Calculations on Nb5Mo (space group Cmmm) (-3.6% uniaxial strain along [010]) with PBEsol yield an average DOS within approximately ±0.2 eV of the Fermi level of 1.152 states/eV per atom and a uniaxial tensile stress (negative in compression) of -2.838 GPa.
Calculations on TiRh7 (space group Fm-3m) (+3% biaxial strain in the (001) plane, other dimensions held) with r2SCAN yield an average DOS within approximately ±0.2 eV of the Fermi level of 0.945 states/eV per atom, a strain energy of 43.10 meV per atom and an average in-plane normal stress (+ tensile, − compressive) of 15.35 GPa.
Calculations on NiSn (space group P6/mmm) with PBEsol yield an average DOS within approximately ±0.2 eV of the Fermi level of 0.623 states/eV per atom.
Calculations on Hf2RuNi (space group P4/mmm) with LDA+SOC yield an average DOS within approximately ±0.2 eV of the Fermi level of 0.712 states/eV per atom and a ⟨vF⟩ of 3.933 10⁵ m/s.
Calculations on B2 LuZn (space group Pm-3m) with r2SCAN yield an average DOS within approximately ±0.2 eV of the Fermi level of 0.653 states/eV per atom, a ⟨vF⟩ of 5.246 10⁵ m/s, an isotropically averaged Drude plasma energy of 5.216 eV and an orientation-averaged ρλ product of 10.89 10⁻¹⁶ Ω m².
Calculations on Ti4AuIn3 (space group P4/mmm) (on the lattice of Zr4AuIn3) with vdW-DF2 yield an average DOS within approximately ±0.2 eV of the Fermi level of 1.291 states/eV per atom.
Calculations on Hf2Ta3Pt (space group R-3m) with WC yield an average DOS within approximately ±0.2 eV of the Fermi level of 0.723 states/eV per atom.
Calculations on AgNi4Sn (space group F-43m) (on the lattice of AgCu4Sn) with r2SCAN yield an average DOS within approximately ±0.2 eV of the Fermi level of 1.137 states/eV per atom.
With r2SCAN, we obtain for LiMgCuSn (space group F-43m) an average DOS within approximately ±0.2 eV of the Fermi level of 0.154 states/eV per atom, a ⟨vF⟩ of 8.351 10⁵ m/s, an isotropically averaged Drude plasma energy of 4.158 eV and an orientation-averaged ρλ product of 25.76 10⁻¹⁶ Ω m².
Calculations on PtNO2F6 (space group Cmmm) (at 2 GPa) with LDA yield an average DOS within approximately ±0.2 eV of the Fermi level of 0.695 states/eV per atom, a spin polarization ratio near the Fermi energy of -57.92 % and a highest spin moment of any atom of 0.462 μB.
With r2SCAN+SOC, we obtain for ε1-tricopper germanide (space group Pmmn) (-0.75% biaxial strain in the (001) plane) an average DOS within approximately ±0.2 eV of the Fermi level of 0.269 states/eV per atom, a strain energy of 0.849 meV per atom and an average in-plane normal stress (+ tensile, − compressive) of -1.338 GPa.
With vdW-DF-cx, we obtain for ordered Sc2P0.5As0.5Bi (space group P2/m) an average DOS within approximately ±0.2 eV of the Fermi level of 0.274 states/eV per atom.
Calculations on YZrTi2P2 (space group I4mm) with PBEsol yield an average DOS within approximately ±0.2 eV of the Fermi level of 0.754 states/eV per atom, a shear modulus (VRH average) of 80.32 GPa, a Young's modulus E in the Hill approximation of 200.3 GPa, a stiffness matrix element C11 of 204.3 GPa, a stiffness matrix element C12 of 116.9 GPa and a stiffness matrix element C13 of 73.98 GPa.
Calculations on TiAg3S4 (space group P-43m) (on the lattice of TiAg3Se4) with r2SCAN yield an average DOS within approximately ±0.2 eV of the Fermi level of 0.609 states/eV per atom.
Calculations on Hf2Cr3Pt (space group R-3m) with LDA yield an average DOS within approximately ±0.2 eV of the Fermi level of 1.208 states/eV per atom.
With PBEsol, we obtain for ordered Ti1.5Hf0.5AlC (space group P3m1) an average DOS within approximately ±0.2 eV of the Fermi level of 0.328 states/eV per atom, a shear modulus (VRH average) of 116.3 GPa, a Young's modulus E in the Hill approximation of 274.6 GPa, a stiffness matrix element C11 of 311.4 GPa, a stiffness matrix element C12 of 64.43 GPa and a stiffness matrix element C13 of 66.36 GPa.
With PBEsol, we obtain for ScRhAg2 (space group I4/mmm) an average DOS within approximately ±0.2 eV of the Fermi level of 0.368 states/eV per atom, a ⟨vF⟩ of 4.817 10⁵ m/s, a shear modulus (VRH average) of 55.18 GPa, a Young's modulus E in the Hill approximation of 146.3 GPa, a stiffness matrix element C11 of 191.6 GPa and a stiffness matrix element C12 of 148.7 GPa.
With LDA, we obtain for MoRu4Co (space group R3) (-0.8% biaxial strain in the (0001) plane) an average DOS within approximately ±0.2 eV of the Fermi level of 1.212 states/eV per atom.
Calculations on B2 rhodium aluminide (-1% biaxial strain in the (111) plane) with SCAN yield an average DOS within approximately ±0.2 eV of the Fermi level of 0.230 states/eV per atom, a ⟨vF⟩ of 6.140 10⁵ m/s, a strain energy of 3.806 meV per atom and an average in-plane normal stress (+ tensile, − compressive) of -4.617 GPa.
Calculations on Cu3Al (space group I4/mmm) with HISS yield an average DOS within approximately ±0.2 eV of the Fermi level of 0.228 states/eV per atom and a ⟨vF⟩ of 12.38 10⁵ m/s.
With rVV10, we obtain for HfCo2Au (space group P4/mmm) an average DOS within approximately ±0.2 eV of the Fermi level of 0.538 states/eV per atom, a ⟨vF⟩ of 2.470 10⁵ m/s, a spin polarization ratio near the Fermi energy of -87.05 % and a highest spin moment of any atom of 0.598 μB.
Calculations on RhCu2Ga (space group P4/mmm) (+2% uniaxial strain along [110]) with LDA yield an average DOS within approximately ±0.2 eV of the Fermi level of 0.232 states/eV per atom, a ⟨vF⟩ of 6.574 10⁵ m/s, a strain energy of 3.768 meV per atom and a uniaxial tensile stress (negative in compression) of 4.740 GPa.
Calculations on Ta2AlCo5 (space group C222) with r2SCAN yield an average DOS within approximately ±0.2 eV of the Fermi level of 0.564 states/eV per atom, a spin polarization ratio near the Fermi energy of -41.22 % and a highest spin moment of any atom of 1.537 μB.
Calculations on YZr2N3 (space group P-3m1) with optB88-vdW yield an average DOS within approximately ±0.2 eV of the Fermi level of 0.280 states/eV per atom.